When the surface step H2* → 2 H* over mixed Al/Ir-terminated IrAl(110) carrying 11.7 H per nm² (supercell area of 1.02 nm²) is calculated with harmonic transition-state theory on optB88-vdW//rev-vdW-DF2 (remark: the same calculation in rev-vdW-DF2 missed its lab check on clean surfaces' barriers), the log10 k_fwd (s⁻¹) at 200 °C is -1.2, the log10 k_fwd (s⁻¹) at 300 °C is 0.6, the log10 k_fwd (s⁻¹) at 400 °C is 1.9, the log10 kb (s⁻¹ per site, unit coverages) at 300 °C is -2.3 and the log₁₀ of the reaction probability per gas-surface collision at 300 °C, without blocking by the layer is -10.9.
We ran harmonic transition-state theory on rev-vdW-DF2 on the reaction CHCHCHCHCHCH* + O* → CHCHCHCCHCH* + OH* on Rh(100) (remark: this method missed its lab check on barriers) and found that its log₁₀(k1/s⁻¹), forward step, per site with θ = 1 for each adsorbed reactant, T = 200 °C is -2.7, its log₁₀(k1/s⁻¹), forward step, per site with θ = 1 for each adsorbed reactant, T = 300 °C is -0.1, its log₁₀(k1/s⁻¹), forward step, per site with θ = 1 for each adsorbed reactant, T = 400 °C is 1.8 and its log10 kb (s⁻¹ per site, unit coverages) at 300 °C is -0.6.
When Si3H8* → SiH3SiH2SiH2* + H* on Ni/Si-terminated NiSi(111) with 1.9 Me-amd per nm² (1.54 nm² cell, Me-amd: N,N'-dimethylacetamidinate) is calculated with harmonic transition-state theory on rev-vdW-DF2 (remark: this method missed its lab check on clean surfaces' barriers; the layer rearranges into a higher form than its reference, and a lower one may exist; an adsorbed state may be short-lived; it may split as it lands; the search may have missed a lower arrangement of the layer; the saddle is mainly another motion than the bond's breaking; may be too fast, as any rise to the separated fragments isn't counted; a reactant or product has no intact minimum), the log10 k_fwd (s⁻¹) at 200 °C is 8.6, the log10 k_fwd (s⁻¹) at 300 °C is 9.1 and the log10 k_fwd (s⁻¹) at 400 °C is 9.5.
When Ti(CH3)Cl3* + H* → Ti(CH3)Cl2* + HCl* on the Si-terminated C49-TiSi2(021) surface (lattice parameters a < c < b) is calculated with harmonic transition-state theory on RPBE//rev-vdW-DF2 (remark: an adsorbed state has a lower form, perhaps behind a barrier; only an estimate, as no saddle converged), the log₁₀(k1/s⁻¹), forward step, per site with θ = 1 for each adsorbed reactant, T = 200 °C is -3.3, the log₁₀(k1/s⁻¹), forward step, per site with θ = 1 for each adsorbed reactant, T = 300 °C is -0.6 and the log₁₀(k1/s⁻¹), forward step, per site with θ = 1 for each adsorbed reactant, T = 400 °C is 1.4.
When the reaction Cu(CF2C(O)CHC(CF3)O)(hfac)* → Cu(CF2C(O)CHC(CF3)O)* + hfac* on Al/Cu-terminated η2-CuAl(001) (axes b < c < a) (hfac: hexafluoroacetylacetonate) is calculated with harmonic transition-state theory on optB88-vdW//rev-vdW-DF2 (remark: the same calculation in rev-vdW-DF2 missed its lab check on barriers; only an estimate, as no saddle converged; further bonds break past the saddle), the log10 k_fwd (s⁻¹) at 200 °C is 9.2, the log10 k_fwd (s⁻¹) at 300 °C is 9.8, the log10 k_fwd (s⁻¹) at 400 °C is 10.3 and the log10 kb (s⁻¹ per site, unit coverages) at 300 °C is 4.1.
When the reaction between adsorbed Ir(CH2CHCH2)(CO)3 and one hydrogen adatom yielding surface-bound Ir(CO)3 and CH3CHCH2 on the Si-terminated (011) face of IrSi (axes chosen so that b < a < c) is calculated with harmonic transition-state theory on r2SCAN+rVV10//rev-vdW-DF2 (remark: the same calculation in rev-vdW-DF2 missed its lab check on barriers; a lower path, on which other bonds change too, may exist; a much lower path may exist), the log₁₀(k1/s⁻¹), forward step, per site with θ = 1 for each adsorbed reactant, T = 200 °C is -1.8, the log₁₀(k1/s⁻¹), forward step, per site with θ = 1 for each adsorbed reactant, T = 300 °C is 1.2, the log₁₀(k1/s⁻¹), forward step, per site with θ = 1 for each adsorbed reactant, T = 400 °C is 3.3 and the log10 kb (s⁻¹ per site, unit coverages) at 300 °C is -5.8.
When the surface reaction MoBr4_ad → MoBr3_ad + Br_ad on Si-terminated Mo3Si(110) in the presence of 5.9 coadsorbed I per nm² (supercell area of 1.35 nm²) is calculated with harmonic transition-state theory on rev-vdW-DF2 (remark: this method missed its lab check on clean surfaces' barriers; an adsorbed state may be short-lived; may be too fast, as any rise to the separated fragments isn't counted), the log10 k_fwd (s⁻¹) at 200 °C is 5.5, the log10 k_fwd (s⁻¹) at 300 °C is 6.5 and the log10 k_fwd (s⁻¹) at 400 °C is 7.2.
We ran harmonic transition-state theory on optB88-vdW//rev-vdW-DF2 on the reaction Ru(Me-amd)2(CO)2* → Ru(Me-amd)(CO)2* + Me-amd* on Ru(0001) precovered with 15.7 Zn per nm² (1.59 nm² cell, Me-amd: N,N'-dimethylacetamidinate) (remark: the same calculation in rev-vdW-DF2 missed its lab check on clean surfaces' barriers; DFT didn't follow the whole path; may be too fast, as any rise to the separated fragments isn't counted) and found that its log10 k_fwd (s⁻¹) at 200 °C is 4.9, its log10 k_fwd (s⁻¹) at 300 °C is 5.8, its log10 k_fwd (s⁻¹) at 400 °C is 6.5 and its log10 of the probability of reaction per surface impingement from the gas at 300 °C is -6.4.